First-principles data

[ωB97X-D3(BJ)] gas-phase insertion reaction of SiCl2 with Nb(CH3)3Cl2 giving Nb(SiCl2CH3)(CH3)2Cl2: Hirshfeld atomic charge q(Nb) in the product = 0.66 e, Hirshfeld atomic charge q(Si) in the product = 0.19 e
[ωB97X-D3(BJ)] gas-phase oxidative addition NbCp(CO)3 + H2O → NbHCp(OH)(CO)3: Hirshfeld atomic charge q(Nb) in the product = 0.41 e
[ωB97X-D3(BJ)] gas-phase insertion NbH3Cp2 + SiF2 → NbH2(SiHF2)Cp2: Hirshfeld atomic charge q(Nb) in the product = 0.39 e, Hirshfeld atomic charge q(Si) in the product = 0.26 e